[RPBE] intergranular diffusion of Pd along the Σ5 (210)[001] symmetrical tilt boundary in fcc Ir (remark: the same calculation in r2SCAN missed its lab check): segregation energy from its most stable site in bulk Ir (negative if bound) = -0.58 eV
[PBEsol] Si diffusion along the coincidence interface of Ir(111) with Si-terminated 3C-SiC(111), matched at 4:3 surface cells, rotated by 30°, SiC strained by 1.9% and 1.9% (remark: the same calculation in r2SCAN missed its lab check; an idealized interface): segregation energy from its most stable site in bulk Ir (negative if bound) = -0.48 eV